Task: estimate the HSE06 result for Fe2MnSnN (space group P4/mmm, tetragonal).
Answer: electronic density of states near the Fermi level (within about 0.4 eV) 0.211 states/eV per atom, spin polarization around the Fermi energy -23.46 % and maximum site-projected spin moment 3.479 μ_B

Task: estimate the BEEF-vdW result for SrPdSn3 (space group I4mm, tetragonal).
Answer: electronic density of states near the Fermi level (within about 0.4 eV) 0.329 states/eV per atom

Q: What does PBEsol give for Hf2Pt9Zn (space group P4/mmm, tetragonal)?
A: The electronic density of states near the Fermi level (within about 0.4 eV) is 0.504 states/eV per atom.

Q: What does M06-SX give for LaPd (space group Pnma, orthorhombic)?
A: The electronic density of states near the Fermi level (within about 0.4 eV) is 0.552 states/eV per atom.